Calculated properties

Within PBE, orthorhombic ZnFeNiO4 in Imma ((100) in-plane biaxial strain of +1%, no out-of-plane cell relaxation) is found to have an electronic density of states near the Fermi level (within about 0.4 eV) of 0.434 states/eV per atom, a largest local magnetic moment (spin contribution) of 1.333 μ_B, an E(ε) − E(0) of 2.288 meV atom⁻¹ and a direction-averaged in-plane stress σ_ip (positive for tension) of 3.677 GPa. monoclinic In4Ga3N3Sb4 in Cm (pressurized to 1.5 GPa) was studied in PBEsol, where its electronic density of states near the Fermi level (within about 0.4 eV) equals 0.168 states/eV per atom.